trigonal Bi2 In1 K3 S6 (P-3m1)
functional: DFT-HSE06
calculated bandgap energy: 2.27 eV

Li7I8 (C2/m)
functional: r2SCAN+D4
net magnetic moment μ: 0.00 μB per atom